Crystal, Case, Method, Remark, Result
gas-phase reaction Hf(MeCp)2Me(OMe) + HF → Hf(MeCp)2MeF + MeOH, -, transition-state theory on CCSD(T)//PBE0-D3(BJ), not checked against measurements; the reactants first form a complex; the barrier from the reactants' complex may be much higher, log10 of the pseudo-first-order rate constant in s⁻¹ at 100 Pa of co-reactant and 200 °C 3.4; log10 of the pseudo-first-order rate constant in s⁻¹ at 100 Pa of co-reactant and 300 °C 3.2; log10 of the pseudo-first-order rate constant in s⁻¹ at 100 Pa of co-reactant and 400 °C 3.0
gas-phase reaction CrO2Cl2 + NH3 → CrO2Cl(NH2) + HCl, -, transition-state theory on ωB97M(2)//PBE0-D3(BJ), not checked against measurements; the barrier from the reactants' complex may be much higher, log10 of the pseudo-first-order rate constant in s⁻¹ at 100 Pa of co-reactant and 200 °C -6.0; log10 of the pseudo-first-order rate constant in s⁻¹ at 100 Pa of co-reactant and 300 °C -4.5; log10 of the pseudo-first-order rate constant in s⁻¹ at 100 Pa of co-reactant and 400 °C -3.4
gas-phase reaction Ge2H6 + HF → GeH3F + GeH4, -, transition-state theory on ωB97M-V//PBE0-D3(BJ), not checked against measurements; the barrier from the reactants' complex may be much higher, log10 of the pseudo-first-order rate constant in s⁻¹ at 100 Pa of co-reactant and 200 °C -15.6; log10 of the pseudo-first-order rate constant in s⁻¹ at 100 Pa of co-reactant and 300 °C -12.2; log10 of the pseudo-first-order rate constant in s⁻¹ at 100 Pa of co-reactant and 400 °C -9.7
gas-phase reaction Ge(NMe2)4 + H2O → Ge(NMe2)3(OH) + HNMe2, -, transition-state theory on ωB97M-V//PBE0-D3(BJ), not checked against measurements; the barrier from the reactants' complex may be much higher, log10 of the pseudo-first-order rate constant in s⁻¹ at 100 Pa of co-reactant and 200 °C -5.6; log10 of the pseudo-first-order rate constant in s⁻¹ at 100 Pa of co-reactant and 300 °C -4.1; log10 of the pseudo-first-order rate constant in s⁻¹ at 100 Pa of co-reactant and 400 °C -3.1
gas-phase reaction Nb(NEtMe)5 + H2O → Nb(NEtMe)4(OH) + HNEtMe, -, transition-state theory on r²SCAN-D4//PBE0-D3(BJ), not checked against measurements; the reactants first form a complex; the barrier from the reactants' complex may be much higher, log10 of the pseudo-first-order rate constant in s⁻¹ at 100 Pa of co-reactant and 200 °C 2.7; log10 of the pseudo-first-order rate constant in s⁻¹ at 100 Pa of co-reactant and 300 °C 2.6; log10 of the pseudo-first-order rate constant in s⁻¹ at 100 Pa of co-reactant and 400 °C 2.5
gas-phase reaction In(OEt)3 + H2S → In(OEt)2(SH) + EtOH, -, transition-state theory on CCSD(T)//PBE0-D3(BJ), not checked against measurements; the reactants first form a complex; the barrier from the reactants' complex may be much higher, log10 of the pseudo-first-order rate constant in s⁻¹ at 100 Pa of co-reactant and 200 °C 6.0; log10 of the pseudo-first-order rate constant in s⁻¹ at 100 Pa of co-reactant and 300 °C 5.2; log10 of the pseudo-first-order rate constant in s⁻¹ at 100 Pa of co-reactant and 400 °C 4.7
gas-phase reaction Ga(hfac)3 + H2O → Ga(OH)(hfac)2 + Hhfac, hfac: hexafluoroacetylacetonato, transition-state theory on r²SCAN-D4//PBE0-D3(BJ), not checked against measurements; the saddle lies below the separated products; the barrier from the reactants' complex may be much higher, log10 of the pseudo-first-order rate constant in s⁻¹ at 100 Pa of co-reactant and 200 °C -5.4; log10 of the pseudo-first-order rate constant in s⁻¹ at 100 Pa of co-reactant and 300 °C -4.1; log10 of the pseudo-first-order rate constant in s⁻¹ at 100 Pa of co-reactant and 400 °C -3.2
the gas-phase reaction SnBr4 + H2S → SnBr3(SH) + HBr, -, transition-state theory on r²SCAN-D4//PBE0-D3(BJ), not checked against measurements; the barrier from the reactants' complex may be much higher, log10 of the pseudo-first-order rate constant in s⁻¹ at 100 Pa of co-reactant and 200 °C -4.0; log10 of the pseudo-first-order rate constant in s⁻¹ at 100 Pa of co-reactant and 300 °C -2.7; log10 of the pseudo-first-order rate constant in s⁻¹ at 100 Pa of co-reactant and 400 °C -1.8
gas-phase reaction Mg(NEt2)2 + NH3 → Mg(NH2)(NEt2) + HNEt2, -, transition-state theory on PBE0-D3(BJ), not checked against measurements; the saddle lies below the separated products; the reactants first form a complex; the barrier from the reactants' complex may be much higher, log10 of the pseudo-first-order rate constant in s⁻¹ at 100 Pa of co-reactant and 300 °C 6.8; log10 of the pseudo-first-order rate constant in s⁻¹ at 100 Pa of co-reactant and 400 °C 6.1
the gas-phase reaction ScCp3 + H2O → ScCp2(OH) + CpH, -, transition-state theory on PBE0-D3(BJ), not checked against measurements; the reactants first form a complex; the barrier from the reactants' complex may be much higher, log10 of the pseudo-first-order rate constant in s⁻¹ at 100 Pa of co-reactant and 200 °C 5.3; log10 of the pseudo-first-order rate constant in s⁻¹ at 100 Pa of co-reactant and 300 °C 4.9; log10 of the pseudo-first-order rate constant in s⁻¹ at 100 Pa of co-reactant and 400 °C 4.6
gas-phase reaction ZnH2 + H2S → ZnH(SH) + H2, -, transition-state theory on ωB97M-V//PBE0-D3(BJ), not checked against measurements; the barrier from the reactants' complex may be much higher, log10 of the pseudo-first-order rate constant in s⁻¹ at 100 Pa of co-reactant and 200 °C -3.4; log10 of the pseudo-first-order rate constant in s⁻¹ at 100 Pa of co-reactant and 300 °C -2.0; log10 of the pseudo-first-order rate constant in s⁻¹ at 100 Pa of co-reactant and 400 °C -1.1
the gas-phase reaction SiH2(NMe2)2 + H2O → SiH2(NMe2)(OH) + HNMe2, -, transition-state theory on CCSD(T)//PBE0-D3(BJ), not checked against measurements; the barrier from the reactants' complex may be much higher, log10 of the pseudo-first-order rate constant in s⁻¹ at 100 Pa of co-reactant and 200 °C -5.6; log10 of the pseudo-first-order rate constant in s⁻¹ at 100 Pa of co-reactant and 300 °C -4.3; log10 of the pseudo-first-order rate constant in s⁻¹ at 100 Pa of co-reactant and 400 °C -3.3
gas-phase reaction Ti(C5Me5)(OMe)3 + HF → Ti(C5Me5)F(OMe)2 + MeOH, -, transition-state theory on ωB97M-V//PBE0-D3(BJ), not checked against measurements; the reactants first form a complex; the barrier from the reactants' complex may be much higher, log10 of the pseudo-first-order rate constant in s⁻¹ at 100 Pa of co-reactant and 200 °C 4.4; log10 of the pseudo-first-order rate constant in s⁻¹ at 100 Pa of co-reactant and 300 °C 4.0; log10 of the pseudo-first-order rate constant in s⁻¹ at 100 Pa of co-reactant and 400 °C 3.7
gas-phase reaction Mg(OtBu)2 + NH3 → Mg(NH2)(OtBu) + tBuOH, -, transition-state theory on ωB97M(2)//PBE0-D3(BJ), not checked against measurements; the saddle lies below the separated products; the reactants first form a complex; the barrier from the reactants' complex may be much higher, log10 of the pseudo-first-order rate constant in s⁻¹ at 100 Pa of co-reactant and 200 °C 1.8; log10 of the pseudo-first-order rate constant in s⁻¹ at 100 Pa of co-reactant and 300 °C 3.0; log10 of the pseudo-first-order rate constant in s⁻¹ at 100 Pa of co-reactant and 400 °C 3.9
the gas-phase reaction Ir(MeCp)(cod) + NH3 → Ir(NH2)(cod) + MeCpH, "cod: 1,5-cyclooctadiene", transition-state theory on r²SCAN-D4//ωB97M-V, "not checked against measurements; the saddle lies below the separated products; a species has a lower, rearranged form; the barrier from the reactants' complex may be much higher", log10 of the pseudo-first-order rate constant in s⁻¹ at 100 Pa of co-reactant and 200 °C -13.7; log10 of the pseudo-first-order rate constant in s⁻¹ at 100 Pa of co-reactant and 300 °C -9.7; log10 of the pseudo-first-order rate constant in s⁻¹ at 100 Pa of co-reactant and 400 °C -6.8
gas-phase reaction SiH2(NMe2)2 + HF → SiHF(NMe2)2 + H2, -, transition-state theory on PBE0-D3(BJ), not checked against measurements; the barrier from the reactants' complex may be much higher, log10 of the pseudo-first-order rate constant in s⁻¹ at 100 Pa of co-reactant and 200 °C -7.9; log10 of the pseudo-first-order rate constant in s⁻¹ at 100 Pa of co-reactant and 300 °C -6.2; log10 of the pseudo-first-order rate constant in s⁻¹ at 100 Pa of co-reactant and 400 °C -4.9
gas-phase reaction Al(OEt)3 + H2O → Al(OH)(OEt)2 + EtOH, -, transition-state theory on ωB97M-V//PBE0-D3(BJ), not checked against measurements; the saddle lies below the separated products; the reactants first form a complex; the barrier from the reactants' complex may be much higher, log10 of the pseudo-first-order rate constant in s⁻¹ at 100 Pa of co-reactant and 400 °C 6.6
the gas-phase reaction Si(OH)(OtBu)3 + H2O → Si(OH)2(OtBu)2 + tBuOH, -, transition-state theory on ωB97M-V//PBE0-D3(BJ), not checked against measurements; the barrier from the reactants' complex may be much higher, log10 of the pseudo-first-order rate constant in s⁻¹ at 100 Pa of co-reactant and 200 °C -10.7; log10 of the pseudo-first-order rate constant in s⁻¹ at 100 Pa of co-reactant and 300 °C -8.6; log10 of the pseudo-first-order rate constant in s⁻¹ at 100 Pa of co-reactant and 400 °C -7.1
the gas-phase reaction Co(acac)3 + NH3 → Co(NH2)(acac)2 + Hacac, acac: acetylacetonato, transition-state theory on r²SCAN-D4//PBE0-D3(BJ), not checked against measurements; the saddle lies below the separated products; a ground state's spin is unsure; the products need a change of spin; a lower saddle may have been missed; the barrier from the reactants' complex may be much higher, log10 of the pseudo-first-order rate constant in s⁻¹ at 100 Pa of co-reactant and 200 °C -10.8; log10 of the pseudo-first-order rate constant in s⁻¹ at 100 Pa of co-reactant and 300 °C -8.3; log10 of the pseudo-first-order rate constant in s⁻¹ at 100 Pa of co-reactant and 400 °C -6.6
the gas-phase reaction Mn(EtCp)2 + NH3 → Mn(EtCp)(NH2) + EtCpH, -, transition-state theory on ωB97M(2)//PBE0-D3(BJ), not checked against measurements; the functionals disagree widely; a ground state's spin is unsure; the products need a change of spin; the barrier from the reactants' complex may be much higher, log10 of the pseudo-first-order rate constant in s⁻¹ at 100 Pa of co-reactant and 200 °C -22.0; log10 of the pseudo-first-order rate constant in s⁻¹ at 100 Pa of co-reactant and 300 °C -17.7; log10 of the pseudo-first-order rate constant in s⁻¹ at 100 Pa of co-reactant and 400 °C -14.7
gas-phase reaction MoCpEt(CO)3 + H2 → MoCpH(CO)3 + C2H6, -, transition-state theory on CCSD(T)//PBE0-D3(BJ), not checked against measurements; oxidative addition wasn't searched, log10 of the pseudo-first-order rate constant in s⁻¹ at 100 Pa of co-reactant and 200 °C -17.3; log10 of the pseudo-first-order rate constant in s⁻¹ at 100 Pa of co-reactant and 300 °C -13.5; log10 of the pseudo-first-order rate constant in s⁻¹ at 100 Pa of co-reactant and 400 °C -10.8
gas-phase reaction WO2Br2 + NH3 → WO2Br(NH2) + HBr, -, transition-state theory on ωB97M-V//PBE0-D3(BJ), not checked against measurements; the barrier from the reactants' complex may be much higher, log10 of the pseudo-first-order rate constant in s⁻¹ at 100 Pa of co-reactant and 200 °C -4.9; log10 of the pseudo-first-order rate constant in s⁻¹ at 100 Pa of co-reactant and 300 °C -3.5; log10 of the pseudo-first-order rate constant in s⁻¹ at 100 Pa of co-reactant and 400 °C -2.6
gas-phase reaction MoO2F2 + NH3 → MoO2F(NH2) + HF, -, transition-state theory on ωB97M-V//PBE0-D3(BJ), not checked against measurements; the barrier from the reactants' complex may be much higher, log10 of the pseudo-first-order rate constant in s⁻¹ at 100 Pa of co-reactant and 200 °C -2.3; log10 of the pseudo-first-order rate constant in s⁻¹ at 100 Pa of co-reactant and 300 °C -1.5; log10 of the pseudo-first-order rate constant in s⁻¹ at 100 Pa of co-reactant and 400 °C -0.8
gas-phase reaction Ga(OEt)3 + H2S → Ga(OEt)2(SH) + EtOH, -, transition-state theory on PBE0-D3(BJ), not checked against measurements; the reactants first form a complex; the barrier from the reactants' complex may be much higher, log10 of the pseudo-first-order rate constant in s⁻¹ at 100 Pa of co-reactant and 200 °C 5.5; log10 of the pseudo-first-order rate constant in s⁻¹ at 100 Pa of co-reactant and 300 °C 4.9; log10 of the pseudo-first-order rate constant in s⁻¹ at 100 Pa of co-reactant and 400 °C 4.5
gas-phase reaction NiCp2 + HF → NiCpF + CpH, -, transition-state theory on PBE0-D3(BJ), not checked against measurements; the saddle lies below the separated products; the barrier from the reactants' complex may be much higher, log10 of the pseudo-first-order rate constant in s⁻¹ at 100 Pa of co-reactant and 200 °C -2.8; log10 of the pseudo-first-order rate constant in s⁻¹ at 100 Pa of co-reactant and 300 °C -1.6; log10 of the pseudo-first-order rate constant in s⁻¹ at 100 Pa of co-reactant and 400 °C -0.8
gas-phase reaction PdCp(allyl) + NH3 → Pd(allyl)(NH2) + CpH, -, transition-state theory on CCSD(T)//PBE0-D3(BJ), not checked against measurements; the saddle lies below the separated products; the barrier from the reactants' complex may be much higher, log10 of the pseudo-first-order rate constant in s⁻¹ at 100 Pa of co-reactant and 200 °C -8.0; log10 of the pseudo-first-order rate constant in s⁻¹ at 100 Pa of co-reactant and 300 °C -6.2; log10 of the pseudo-first-order rate constant in s⁻¹ at 100 Pa of co-reactant and 400 °C -4.9
gas-phase reaction Ru(EtCp)Et(CO)2 + H2 → Ru(EtCp)H(CO)2 + C2H6, -, transition-state theory on CCSD(T)//PBE0-D3(BJ), not checked against measurements; oxidative addition wasn't searched, log10 of the pseudo-first-order rate constant in s⁻¹ at 100 Pa of co-reactant and 200 °C -18.3; log10 of the pseudo-first-order rate constant in s⁻¹ at 100 Pa of co-reactant and 300 °C -14.4; log10 of the pseudo-first-order rate constant in s⁻¹ at 100 Pa of co-reactant and 400 °C -11.6
the gas-phase reaction Pd(Me-amd)2 + H2O → Pd(OH)(Me-amd) + HMe-amd, "Me-amd: N,N'-dimethylacetamidinato", transition-state theory on ωB97M(2)//PBE0-D3(BJ), not checked against measurements; the saddle lies below the separated products; the barrier from the reactants' complex may be much higher, log10 of the pseudo-first-order rate constant in s⁻¹ at 100 Pa of co-reactant and 200 °C -6.2; log10 of the pseudo-first-order rate constant in s⁻¹ at 100 Pa of co-reactant and 300 °C -3.3; log10 of the pseudo-first-order rate constant in s⁻¹ at 100 Pa of co-reactant and 400 °C -1.3
gas-phase reaction Si(OMe)4 + NH3 → Si(NH2)(OMe)3 + MeOH, -, transition-state theory on CCSD(T)//PBE0-D3(BJ), not checked against measurements; the barrier from the reactants' complex may be much higher, log10 of the pseudo-first-order rate constant in s⁻¹ at 100 Pa of co-reactant and 200 °C -12.1; log10 of the pseudo-first-order rate constant in s⁻¹ at 100 Pa of co-reactant and 300 °C -9.5; log10 of the pseudo-first-order rate constant in s⁻¹ at 100 Pa of co-reactant and 400 °C -7.7
the gas-phase reaction SiH3(NSi2H6) + HF → SiH3F + disilazane, NSi2H6: disilylamido, transition-state theory on PBE0-D3(BJ), not checked against measurements; the barrier from the reactants' complex may be much higher, log10 of the pseudo-first-order rate constant in s⁻¹ at 100 Pa of co-reactant and 200 °C -3.1; log10 of the pseudo-first-order rate constant in s⁻¹ at 100 Pa of co-reactant and 300 °C -2.1; log10 of the pseudo-first-order rate constant in s⁻¹ at 100 Pa of co-reactant and 400 °C -1.3
gas-phase reaction SiH2Cl2 + HF → SiH2FCl + HCl, -, transition-state theory on ωB97M(2)//PBE0-D3(BJ), not checked against measurements; the barrier from the reactants' complex may be much higher, log10 of the pseudo-first-order rate constant in s⁻¹ at 100 Pa of co-reactant and 200 °C -8.8; log10 of the pseudo-first-order rate constant in s⁻¹ at 100 Pa of co-reactant and 300 °C -6.7; log10 of the pseudo-first-order rate constant in s⁻¹ at 100 Pa of co-reactant and 400 °C -5.3
gas-phase reaction TiCp2Me2 + HF → TiCpMe2F + CpH, -, transition-state theory on r²SCAN-D4//PBE0-D3(BJ), not checked against measurements; the barrier from the reactants' complex may be much higher, log10 of the pseudo-first-order rate constant in s⁻¹ at 100 Pa of co-reactant and 200 °C -2.2; log10 of the pseudo-first-order rate constant in s⁻¹ at 100 Pa of co-reactant and 300 °C -1.3; log10 of the pseudo-first-order rate constant in s⁻¹ at 100 Pa of co-reactant and 400 °C -0.6